Crystal; Symmetry; Method; Result
GaIrTa; P-6m2, #187; r²SCAN; "magnitude of the Ga quadrupole coupling constant 55.6 MHz; highest nuclear quadrupole resonance frequency of gallium 27.8 MHz"
Li2MnSe4Ti; P2/m, #10; r²SCAN; "magnitude of the Ti quadrupole coupling constant 6.42 MHz; highest nuclear quadrupole resonance frequency of titanium 1.37 MHz"
MoNbRhTi; P4mm, #99; r²SCAN; "magnitude of the Nb quadrupole coupling constant 7.09 MHz; highest nuclear quadrupole resonance frequency of niobium 1.18 MHz; principal component of the electric field gradient at the molybdenum site 7.83 ×10²¹ V/m²; η_Q(Mo) 0.00; magnitude of the Mo quadrupole coupling constant 4.16 MHz; highest nuclear quadrupole resonance frequency of molybdenum 1.25 MHz"
CaHf2O8W; Cmmm, #65; r²SCAN; "magnitude of the Hf quadrupole coupling constant 1511 MHz; highest nuclear quadrupole resonance frequency of hafnium 315 MHz; principal component of the electric field gradient at the tungsten site 24.0 ×10²¹ V/m²; η_Q(W) 0.17"
Co4Ge6In; I-42m, #121; r²SCAN; "magnitude of the In quadrupole coupling constant 231 MHz; highest nuclear quadrupole resonance frequency of indium 38.4 MHz"
Rb2BiCu3F12; C2/m; r2SCAN+U; "magnitude of the Bi quadrupole coupling constant 52.5 MHz; highest nuclear quadrupole resonance frequency of bismuth 8.56 MHz"
BaCuSe4Ta; P21/m, #11; r2SCAN+rVV10; "magnitude of the Cu quadrupole coupling constant 11.6 MHz; highest nuclear quadrupole resonance frequency of copper 5.81 MHz; principal component of the electric field gradient at the tantalum site -11.0 ×10²¹ V/m²; η_Q(Ta) 0.37; magnitude of the Ta quadrupole coupling constant 844 MHz; highest nuclear quadrupole resonance frequency of tantalum 178 MHz"
Cl4GaRb; Pnma, #62; r2SCAN+rVV10; "magnitude of the Ga quadrupole coupling constant 3.35 MHz; highest nuclear quadrupole resonance frequency of gallium 1.74 MHz"
Ca2CuZn2P3; P63/mmc; r²SCAN; "magnitude of the Cu quadrupole coupling constant 59.3 MHz; highest nuclear quadrupole resonance frequency of copper 29.7 MHz; principal component of the electric field gradient at the zinc site 1.67 ×10²¹ V/m²; η_Q(Zn) 0.00; magnitude of the Zn quadrupole coupling constant 4.94 MHz; highest nuclear quadrupole resonance frequency of zinc 1.48 MHz"
HfLaSn; P4/nmm, #129; r²SCAN; "magnitude of the Hf quadrupole coupling constant 33.0 MHz; highest nuclear quadrupole resonance frequency of hafnium 7.04 MHz; principal component of the electric field gradient at the tin site 1.93 ×10²¹ V/m²; η_Q(Sn) 0.00"
CaCuSi3; I4mm, #107; r²SCAN; "magnitude of the Cu quadrupole coupling constant 10.3 MHz; highest nuclear quadrupole resonance frequency of copper 5.14 MHz"
F8KPbRb2; P2/m, #10; r²SCAN; "magnitude of the K quadrupole coupling constant 4.49 MHz; highest nuclear quadrupole resonance frequency of potassium 2.56 MHz; principal component of the electric field gradient at the lead site 18.2 ×10²¹ V/m²; η_Q(Pb) 0.23"